Calculated properties

r2SCAN on r2SCAN+rVV10 geometries predicts that an O atom (bonded to S) of intact adsorbed MeSO3H on am-Al2O3 with a surface OH concentration of 7.2 per nm² (adsorbed at a surface density of 0.90 × 10¹⁴ per cm²) (remark: one small patch, and a learned potential made the glass; the surface is metastable, as it has a lower form; at best metastable, as a reacted form is lower) has an atoms-in-molecules (AIM) charge on O in the ground state of -1.31 e, an atoms-in-molecules (AIM) charge on O with the core vacancy present and its charge counted of -0.72 e and an adsorbate Bader electron gain in the core-hole state (overstates charge transfer) of 0.10.
r2SCAN on r2SCAN+rVV10 geometries gives a surface O atom (bonded to Si, and to Mo of the adsorbate; 0.4 Å below the adsorbate-free surface's top heavy atom) beside the adsorbed product of the step O-H* + O-Mo(NtBu)2(NMe2)* → (O)2Mo(NtBu)2* + HNMe2 (earlier: Mo(NtBu)2(NMe2)2 binds at O-H and loses NMe2 as HNMe2) on am-SiO2 with a surface OH concentration of 4.1 per nm² (adsorbed at a surface density of 0.69 × 10¹⁴ per cm²) (remark: one small patch, and a learned potential made the glass; the surface is metastable, as it has a lower form; the product may have lower forms) an atoms-in-molecules (AIM) charge on O in the ground state of -1.41 e and an atoms-in-molecules (AIM) charge on O with the core vacancy present and its charge counted of -0.82 e.
r2SCAN meta-GGA predicts that boron in an interstitial position in monoclinic hafnium(IV) oxide (No. 14) (q = +1) has a Bader partial charge q on one oxygen atom lying 3.1 Å from the defect center of -1.30 e, a Bader partial charge q on one hafnium atom lying 3.4 Å from the defect center of 2.65 e, a Bader partial charge q on one oxygen atom lying 3.5 Å from the defect center of -1.35 e, a Bader partial charge q on one oxygen atom lying 4.1 Å from the defect center of -1.34 e and a Bader partial charge q on one oxygen atom lying 4.4 Å from the defect center of -1.34 e.
r2SCAN on r2SCAN+rVV10 geometries gives a surface O atom (bonded to 2 H and In; donating an H bond to O; 0.2 Å above the adsorbate-free surface's top heavy atom) beside reacted H2S (split into SH (on Zn) and H (on O)) on am-InGaZnO4 with a surface OH concentration of 6.9 per nm² (adsorbed at a surface density of 0.86 × 10¹⁴ per cm²) (remark: one small patch, and a learned potential made the glass; the surface is metastable, as it has a lower form; other products may be lower) an atoms-in-molecules (AIM) charge on O in the ground state of -1.36 e and an atoms-in-molecules (AIM) charge on O with the core vacancy present and its charge counted of -0.90 e.